Simulation summary

PBE predicts that the (001) surface of Ni3Pt2Be2 (space group I4/mmm) (no spin) has an electron work function of 5.63 eV.